r2SCAN with spin–orbit coupling predicts that positive charge carriers (holes) in delta-WO3 has a Seebeck coefficient S at T = 900 K and doping concentration 1e+18 cm⁻³ of 862 uV/K, a Seebeck coefficient S at T = 900 K and doping concentration 1e+19 cm⁻³ of 664 uV/K, a Seebeck coefficient S at T = 900 K and doping concentration 1e+20 cm⁻³ of 466 uV/K and a Seebeck coefficient S at T = 900 K and doping concentration 1e+21 cm⁻³ of 270 uV/K.